Relaxed structures from a DFT study of Pb on Ge's site at the 90° Shockley partial in Ge (Fd-3m)

They can include metastable forms and reference structures, such as a clean host or a free molecule. Learned potentials proposed many of the starting structures, and made any amorphous part.

The defect in the dipole's cell (Ge575Pb), relaxed in r2SCAN:
576
Lattice="19.6782 -19.7375 0.0104 21.9969 19.7375 -0.0297 0 0 16.0607" pbc="T T T"
Ge 20.504 -16.855 0.016
Ge 22.785 -16.018 0.014
Ge 15.735 -13.564 0.013
Ge 22.695 -13.56 0.01
Ge 18.053 -12.736 0.014
Ge 24.974 -12.695 0.007
Ge 11.008 -10.294 0.017
Ge 18.021 -10.27 0.01
Ge 24.947 -10.252 0.003
Ge 20.342 -9.451 0.008
Ge 20.372 -6.988 0.008
Ge 27.267 -6.996 -0.003
Ge 15.732 -6.161 0.001
Ge 22.696 -6.164 0.004
Ge 29.572 -6.192 0.016
Ge 8.612 -6.144 0.009
Ge 36.352 -3.798 -0.002
Ge 15.832 -3.692 0.001
Ge 22.781 -3.701 0.014
Ge 3.831 -2.876 0.021
Ge 18.204 -2.88 0
Ge 25.104 -2.872 0.009
Ge 18.521 -0.427 0.008
Ge 1.129 0.416 0.032
Ge 35.526 2.822 0.006
Ge 7.672 2.915 -0.005
Ge 21.152 2.871 0
Ge 14.359 3.015 0.016
Ge 30.619 3.597 0.044
Ge 23.499 3.705 -0.002
Ge 37.828 3.708 -0.003
Ge 16.661 3.764 0.002
Ge 30.649 6.097 0.016
Ge 16.721 6.2 0.006
Ge 23.609 6.167 -0.003
Ge 32.999 6.939 -0.01
Ge 12.17 7.015 -0.014
Ge 19.026 7.007 -0.003
Ge 25.95 6.98 0
Ge 12.17 9.43 0.001
Ge 25.981 9.448 -0.003
Ge 19.047 9.455 0.001
Ge 14.46 10.254 0.024
Ge 21.35 10.283 -0.008
Ge 28.315 10.263 0.009
Ge 21.316 12.74 -0.009
Ge 28.29 12.74 -0.005
Ge 16.724 13.505 -0.012
Ge 23.62 13.567 -0.011
Ge 23.526 16.026 -0.012
Ge 18.917 16.836 -0.006
Ge 29.613 -3.742 0.067
Ge 3.495 -0.413 0.083
Ge 7.95 0.448 0.072
Ge 14.433 12.689 0.055
Ge 31.924 -2.975 0.154
Ge 13.925 0.638 0.274
Ge 32.486 -0.634 0.688
Ge 11.605 0.645 1.304
Ge 34.798 -0.63 1.726
Ge 11.044 2.997 1.841
Ge 12.198 -6.083 1.942
Ge 12.232 -3.578 1.873
Ge 24.337 0.411 1.937
Ge 8.717 7.066 1.937
Ge 17.048 -16.853 2.024
Ge 19.341 -16.013 2.025
Ge 19.235 -13.556 2.019
Ge 26.125 -13.527 1.999
Ge 14.505 -12.795 2.019
Ge 21.538 -12.731 2.015
Ge 14.501 -10.298 2.011
Ge 21.503 -10.274 2.011
Ge 28.378 -10.25 1.982
Ge 16.84 -9.464 2.02
Ge 30.692 -9.498 2.002
Ge 9.839 -9.435 2.026
Ge 23.806 -9.438 2.012
Ge 30.684 -7.077 2.007
Ge 16.873 -6.985 2.022
Ge 23.833 -6.987 2.01
Ge 9.844 -6.926 2.012
Ge 19.217 -6.17 2.017
Ge 26.142 -6.166 2.004
Ge 5.037 -3.687 2.034
Ge 19.314 -3.703 2.024
Ge 26.232 -3.712 2.004
Ge 35.228 -3.018 2.012
Ge 21.658 -2.873 2.015
Ge 7.358 -2.826 2.043
Ge 14.675 -2.82 1.984
Ge 21.963 -0.418 1.99
Ge 28.805 -0.442 1.96
Ge 17.49 0.423 2.036
Ge 39.372 0.421 1.99
Ge 4.264 2.887 2.015
Ge 17.719 2.88 2.014
Ge 24.656 2.865 1.994
Ge 34.172 3.533 2.002
Ge 20.04 3.706 2.008
Ge 27.047 3.662 1.993
Ge 6.509 3.768 1.98
Ge 13.275 3.887 2.001
Ge 27.125 6.14 1.999
Ge 34.16 6.054 1.993
Ge 20.146 6.163 2.005
Ge 13.304 6.29 2.017
Ge 29.489 6.928 2.039
Ge 15.61 7.033 2.015
Ge 22.465 6.998 2.003
Ge 29.507 9.431 2.015
Ge 15.614 9.461 2.026
Ge 22.499 9.459 2.003
Ge 17.906 10.279 2.01
Ge 24.82 10.286 2
Ge 17.868 12.722 2.009
Ge 24.795 12.751 1.999
Ge 20.155 13.556 2.002
Ge 27.116 13.583 2.002
Ge 20.066 16.006 1.999
Ge 22.341 16.849 1.997
Ge 22.02 19.31 2.004
Ge 32.971 -6.279 2.101
Ge 28.546 -2.906 2.063
Ge 15.178 -0.39 2.083
Ge 4.67 0.435 2.088
Ge 31.711 2.767 2.116
Ge 32.96 -3.854 2.161
Ge 7.084 -0.356 2.197
Ge 31.1 0.36 2.419
Ge 11.741 -0.36 3.607
Ge 35.762 0.353 3.83
Ge 11.13 -2.767 3.91
Ge 38.177 -0.438 3.937
Ge 27.66 0.39 3.935
Ge 9.888 3.852 3.862
Ge 9.874 6.275 3.921
Ge 20.514 -16.849 4.032
Ge 22.792 -16.008 4.032
Ge 15.727 -13.583 4.021
Ge 22.691 -13.558 4.023
Ge 18.048 -12.751 4.023
Ge 24.979 -12.728 4.016
Ge 11.006 -10.302 4.028
Ge 18.021 -10.284 4.021
Ge 24.94 -10.284 4.014
Ge 20.343 -9.461 4.019
Ge 27.232 -9.466 3.997
Ge 13.334 -9.429 4.009
Ge 20.374 -6.999 4.018
Ge 27.234 -7.038 4.008
Ge 13.349 -6.925 3.985
Ge 29.545 -6.308 4.012
Ge 22.694 -6.166 4.016
Ge 8.683 -6.054 4.031
Ge 15.711 -6.132 4.027
Ge 29.572 -3.902 4.024
Ge 36.339 -3.771 4.045
Ge 15.779 -3.651 4.034
Ge 22.794 -3.708 4.011
Ge 8.671 -3.533 4.024
Ge 3.807 -2.885 4.032
Ge 18.168 -2.863 4.028
Ge 25.117 -2.883 4.005
Ge 3.478 -0.422 4.037
Ge 25.347 -0.425 3.982
Ge 1.152 0.426 4.012
Ge 20.868 0.419 4.031
Ge 28.16 2.822 4.035
Ge 35.488 2.824 3.981
Ge 14.298 2.896 3.981
Ge 21.163 2.874 4.013
Ge 7.622 3.016 4.014
Ge 16.607 3.709 4.017
Ge 23.51 3.705 4
Ge 37.81 3.685 3.99
Ge 16.701 6.163 4.019
Ge 23.62 6.172 4.005
Ge 32.997 6.925 4.012
Ge 19.01 6.982 4.012
Ge 25.962 6.995 3.999
Ge 12.162 7.068 4.015
Ge 19.04 9.433 4.011
Ge 12.154 9.488 4.021
Ge 25.999 9.471 4.003
Ge 14.467 10.245 4.041
Ge 21.341 10.271 4.012
Ge 28.34 10.3 4.013
Ge 21.308 12.728 4.009
Ge 28.338 12.796 4.005
Ge 16.72 13.523 4.025
Ge 23.61 13.555 4.006
Ge 23.513 16.012 4
Ge 18.906 16.848 4
Ge 18.496 -0.411 4.085
Ge 14.037 0.437 4.063
Ge 30.606 3.579 4.15
Ge 30.643 6.084 4.081
Ge 14.449 12.667 4.076
Ge 31.801 -3.002 4.183
Ge 8.05 0.627 4.3
Ge 31.236 -0.649 4.72
Ge 10.36 0.637 5.341
Ge 28.913 -0.639 5.743
Ge 39.352 0.411 5.943
Ge 10.923 2.978 5.869
Ge 17.018 -16.863 6.033
Ge 19.321 -16.028 6.037
Ge 19.223 -13.568 6.035
Ge 26.123 -13.511 6.038
Ge 14.552 -12.742 6.028
Ge 21.528 -12.743 6.033
Ge 14.526 -10.264 6.014
Ge 21.492 -10.285 6.03
Ge 28.386 -10.26 5.999
Ge 23.796 -9.458 6.022
Ge 30.686 -9.464 6.037
Ge 9.837 -9.442 6.037
Ge 16.859 -9.448 6.025
Ge 16.889 -6.979 6.022
Ge 23.814 -7.01 6.023
Ge 30.679 -7.041 6.047
Ge 9.844 -6.937 6.034
Ge 19.229 -6.168 6.023
Ge 26.12 -6.203 6.015
Ge 12.192 -6.092 6.01
Ge 26.177 -3.766 6.016
Ge 5.019 -3.709 6.029
Ge 19.328 -3.706 6.018
Ge 12.219 -3.589 5.986
Ge 28.481 -3.02 5.983
Ge 21.67 -2.872 6.012
Ge 35.175 -2.921 6.029
Ge 7.32 -2.822 6.021
Ge 34.894 -0.452 5.954
Ge 21.979 -0.42 6.03
Ge 24.312 0.428 6.008
Ge 4.27 2.9 6.029
Ge 17.706 2.872 6.028
Ge 24.631 2.882 6.018
Ge 13.236 3.731 5.994
Ge 20.037 3.698 6.019
Ge 26.999 3.708 6.01
Ge 34.314 3.665 6.026
Ge 6.52 3.792 6.043
Ge 34.23 6.142 6.014
Ge 13.272 6.174 5.999
Ge 20.143 6.16 6.02
Ge 27.105 6.172 6.016
Ge 8.733 7.044 5.955
Ge 15.575 6.987 6.027
Ge 22.467 6.986 6.015
Ge 15.596 9.428 6.043
Ge 22.499 9.448 6.016
Ge 29.497 9.457 6.029
Ge 17.898 10.246 6.018
Ge 24.82 10.271 6.015
Ge 17.872 12.688 6.015
Ge 24.79 12.736 6.011
Ge 20.15 13.556 6.013
Ge 27.108 13.563 6.012
Ge 20.071 16.015 6.006
Ge 22.349 16.854 6.006
Ge 22.04 19.32 5.982
Ge 32.978 -6.265 6.089
Ge 32.956 -3.843 6.144
Ge 14.63 -2.818 6.069
Ge 6.804 -0.385 6.129
Ge 4.502 0.433 6.069
Ge 17.32 0.428 6.096
Ge 31.99 2.802 6.137
Ge 29.463 6.97 6.052
Ge 14.894 -0.351 6.204
Ge 32.614 0.389 6.434
Ge 10.229 -0.391 7.62
Ge 27.931 0.383 7.824
Ge 10.851 -2.804 7.917
Ge 36.04 0.381 7.927
Ge 9.89 3.837 7.91
Ge 20.504 -16.855 8.046
Ge 22.785 -16.018 8.044
Ge 15.734 -13.565 8.043
Ge 22.694 -13.56 8.04
Ge 18.053 -12.737 8.044
Ge 24.973 -12.695 8.037
Ge 11.008 -10.295 8.047
Ge 18.02 -10.27 8.039
Ge 24.947 -10.252 8.033
Ge 13.345 -9.454 8.025
Ge 20.341 -9.451 8.037
Ge 27.249 -9.437 8.008
Ge 13.377 -6.966 8.001
Ge 20.372 -6.989 8.037
Ge 27.267 -6.996 8.021
Ge 15.732 -6.161 8.033
Ge 22.696 -6.164 8.032
Ge 29.571 -6.19 8.049
Ge 8.613 -6.144 8.04
Ge 36.348 -3.798 7.997
Ge 8.529 -3.668 8.029
Ge 15.832 -3.692 8.033
Ge 22.779 -3.702 8.021
Ge 29.608 -3.739 8.014
Ge 18.204 -2.88 8.032
Ge 25.1 -2.873 8.004
Ge 18.521 -0.427 8.039
Ge 25.512 -0.427 7.95
Ge 38.344 -0.435 7.986
Ge 20.855 0.418 8.019
Ge 28.201 2.841 7.97
Ge 35.525 2.82 8.034
Ge 7.672 2.915 8.025
Ge 21.152 2.871 8.031
Ge 14.359 3.015 8.046
Ge 23.499 3.705 8.029
Ge 37.827 3.707 8.026
Ge 16.661 3.764 8.033
Ge 30.649 6.095 8.042
Ge 16.721 6.2 8.036
Ge 23.609 6.167 8.028
Ge 9.866 6.258 7.963
Ge 32.999 6.938 8.019
Ge 12.17 7.015 8
Ge 19.026 7.007 8.028
Ge 25.95 6.98 8.031
Ge 12.17 9.43 7.999
Ge 25.981 9.448 8.029
Ge 19.047 9.455 8.031
Ge 21.35 10.283 8.023
Ge 28.315 10.263 8.04
Ge 21.316 12.74 8.021
Ge 28.29 12.74 8.026
Ge 16.723 13.505 8.013
Ge 23.62 13.567 8.02
Ge 23.526 16.026 8.018
Ge 18.913 16.836 8.008
Ge 3.831 -2.876 8.052
Ge 3.495 -0.413 8.112
Ge 1.128 0.416 8.063
Ge 7.95 0.448 8.102
Ge 30.619 3.594 8.065
Ge 14.46 10.253 8.051
Ge 14.433 12.688 8.088
Ge 31.92 -2.979 8.183
Ge 13.925 0.638 8.305
Ge 32.484 -0.639 8.714
Ge 11.605 0.646 9.334
Ge 34.796 -0.635 9.756
Ge 12.233 -3.578 9.905
Ge 28.47 -2.826 9.928
Ge 11.043 2.998 9.871
Ge 19.234 -13.558 10.048
Ge 26.123 -13.532 10.028
Ge 14.505 -12.795 10.049
Ge 21.536 -12.733 10.045
Ge 14.502 -10.298 10.041
Ge 21.501 -10.275 10.04
Ge 28.377 -10.256 10.011
Ge 16.841 -9.464 10.05
Ge 30.704 -9.535 10.01
Ge 23.805 -9.44 10.042
Ge 30.7 -7.125 10.01
Ge 23.836 -6.986 10.04
Ge 9.844 -6.926 10.043
Ge 19.22 -6.17 10.047
Ge 26.148 -6.165 10.028
Ge 12.198 -6.083 9.973
Ge 26.199 -3.704 10.006
Ge 35.256 -3.022 10.02
Ge 21.674 -2.875 10.038
Ge 14.677 -2.818 10.018
Ge 21.967 -0.42 10.019
Ge 28.788 -0.392 9.959
Ge 24.34 0.41 9.965
Ge 39.368 0.419 10.018
Ge 4.262 2.884 10.045
Ge 17.719 2.88 10.045
Ge 24.659 2.863 10.022
Ge 34.172 3.533 10.03
Ge 20.041 3.706 10.04
Ge 27.053 3.651 10.017
Ge 6.508 3.764 10.01
Ge 13.273 3.892 10.027
Ge 27.128 6.132 10.026
Ge 34.16 6.054 10.023
Ge 20.146 6.163 10.037
Ge 13.301 6.297 10.04
Ge 15.609 7.033 10.043
Ge 22.465 6.996 10.035
Ge 8.715 7.061 9.966
Ge 29.507 9.428 10.045
Ge 22.499 9.458 10.034
Ge 17.904 10.28 10.038
Ge 24.82 10.283 10.033
Ge 17.866 12.724 10.037
Ge 24.795 12.749 10.031
Ge 20.153 13.556 10.03
Ge 27.116 13.582 10.033
Ge 20.056 16.006 10.022
Ge 22.333 16.847 10.023
Ge 22.016 19.308 10.033
Ge 17.045 -16.854 10.053
Ge 19.339 -16.015 10.055
Ge 9.839 -9.436 10.056
Ge 16.876 -6.984 10.052
Ge 32.971 -6.28 10.138
Ge 5.035 -3.688 10.065
Ge 19.325 -3.703 10.051
Ge 7.356 -2.827 10.074
Ge 15.179 -0.388 10.115
Ge 4.669 0.433 10.119
Ge 17.492 0.423 10.068
Ge 31.709 2.771 10.141
Ge 29.491 6.924 10.068
Ge 15.611 9.46 10.055
Ge 32.996 -3.852 10.172
Ge 7.084 -0.356 10.227
Ge 31.094 0.366 10.437
Ge 11.741 -0.359 11.638
Ge 11.13 -2.766 11.94
Ge 35.76 0.35 11.861
Ge 9.887 3.851 11.892
Ge 24.968 -12.747 12.047
Ge 24.92 -10.31 12.045
Ge 20.344 -9.461 12.049
Ge 27.207 -9.502 12.027
Ge 13.335 -9.429 12.039
Ge 27.201 -7.083 12.038
Ge 20.378 -6.998 12.048
Ge 13.351 -6.924 12.016
Ge 29.544 -6.524 12.043
Ge 22.698 -6.166 12.046
Pb 29.577 -3.932 12.039
Ge 22.803 -3.708 12.042
Ge 25.126 -2.878 12.036
Ge 25.349 -0.421 12.014
Ge 38.175 -0.44 11.968
Ge 1.147 0.422 12.042
Ge 27.664 0.388 11.971
Ge 35.485 2.822 12.011
Ge 14.295 2.904 12.011
Ge 21.166 2.872 12.043
Ge 7.621 3.014 12.045
Ge 16.606 3.71 12.048
Ge 23.515 3.701 12.032
Ge 37.808 3.684 12.02
Ge 16.698 6.164 12.05
Ge 23.622 6.168 12.035
Ge 9.873 6.274 11.951
Ge 32.999 6.926 12.042
Ge 19.008 6.984 12.042
Ge 25.966 6.984 12.031
Ge 12.162 7.064 12.045
Ge 19.036 9.435 12.041
Ge 26.001 9.464 12.034
Ge 21.339 10.271 12.042
Ge 28.34 10.297 12.043
Ge 21.306 12.728 12.039
Ge 28.338 12.793 12.035
Ge 23.608 13.555 12.036
Ge 23.505 16.011 12.03
Ge 18.906 16.846 12.03
Ge 20.509 -16.855 12.062
Ge 22.786 -16.018 12.062
Ge 15.727 -13.584 12.052
Ge 22.682 -13.57 12.054
Ge 18.048 -12.751 12.054
Ge 11.007 -10.302 12.058
Ge 18.022 -10.284 12.051
Ge 8.683 -6.055 12.061
Ge 15.714 -6.132 12.057
Ge 36.339 -3.771 12.076
Ge 15.788 -3.65 12.064
Ge 8.671 -3.534 12.054
Ge 3.801 -2.888 12.062
Ge 18.181 -2.864 12.059
Ge 3.475 -0.424 12.067
Ge 18.501 -0.411 12.116
Ge 14.035 0.443 12.093
Ge 20.874 0.416 12.063
Ge 28.164 2.82 12.067
Ge 30.644 6.083 12.111
Ge 12.155 9.482 12.052
Ge 14.466 10.241 12.071
Ge 14.453 12.664 12.107
Ge 16.721 13.524 12.056
Ge 31.977 -2.912 12.215
Ge 30.61 3.578 12.181
Ge 8.05 0.626 12.331
Ge 31.259 -0.618 12.752
Ge 10.359 0.637 13.372
Ge 28.922 -0.616 13.797
Ge 10.922 2.979 13.9
Ge 14.528 -10.261 14.045
Ge 28.384 -10.266 14.031
Ge 12.192 -6.091 14.04
Ge 12.22 -3.589 14.015
Ge 7.318 -2.823 14.05
Ge 34.897 -0.453 13.989
Ge 24.319 0.426 14.045
Ge 39.35 0.409 13.974
Ge 13.233 3.737 14.028
Ge 20.037 3.698 14.048
Ge 34.233 6.146 14.045
Ge 13.269 6.181 14.037
Ge 20.143 6.16 14.049
Ge 8.731 7.04 13.987
Ge 22.467 6.985 14.045
Ge 22.498 9.448 14.046
Ge 24.82 10.268 14.043
Ge 17.87 12.69 14.048
Ge 24.789 12.735 14.04
Ge 20.149 13.556 14.045
Ge 27.107 13.562 14.041
Ge 20.063 16.014 14.042
Ge 22.343 16.852 14.039
Ge 22.038 19.318 14.014
Ge 17.016 -16.864 14.064
Ge 19.319 -16.029 14.067
Ge 19.222 -13.569 14.066
Ge 26.121 -13.516 14.07
Ge 14.555 -12.739 14.059
Ge 21.527 -12.744 14.063
Ge 21.49 -10.286 14.061
Ge 23.794 -9.46 14.053
Ge 30.697 -9.5 14.088
Ge 9.838 -9.443 14.067
Ge 16.861 -9.447 14.056
Ge 30.695 -7.088 14.102
Ge 16.892 -6.978 14.052
Ge 23.818 -7.009 14.055
Ge 9.844 -6.938 14.064
Ge 32.979 -6.263 14.115
Ge 19.233 -6.167 14.054
Ge 26.126 -6.202 14.05
Ge 26.149 -3.759 14.07
Ge 5.016 -3.71 14.058
Ge 19.34 -3.705 14.052
Ge 21.687 -2.874 14.052
Ge 35.206 -2.921 14.083
Ge 14.632 -2.817 14.097
Ge 21.985 -0.421 14.063
Ge 4.5 0.43 14.099
Ge 17.321 0.428 14.125
Ge 4.269 2.897 14.059
Ge 17.706 2.873 14.058
Ge 24.636 2.879 14.051
Ge 27.008 3.693 14.052
Ge 34.318 3.671 14.058
Ge 6.519 3.788 14.074
Ge 27.109 6.162 14.051
Ge 15.574 6.988 14.059
Ge 29.464 6.967 14.083
Ge 15.594 9.428 14.076
Ge 29.497 9.454 14.06
Ge 17.895 10.247 14.05
Ge 32.994 -3.838 14.194
Ge 28.417 -2.952 14.174
Ge 6.803 -0.386 14.159
Ge 14.895 -0.349 14.232
Ge 31.993 2.817 14.177
Ge 32.624 0.411 14.478
Ge 10.228 -0.392 15.65
Ge 10.851 -2.804 15.945
Ge 27.944 0.372 15.889
Ge 9.889 3.837 15.943
Ge 27.249 -9.436 16.038
Ge 13.377 -6.966 16.031
Ge 25.519 -0.428 15.99
Ge 38.348 -0.435 16.02
Ge 20.855 0.419 16.048
Ge 36.045 0.384 15.959
Ge 28.205 2.834 16.027
Ge 9.866 6.258 15.997
Ge 13.345 -9.454 16.055
Ge 8.528 -3.668 16.058
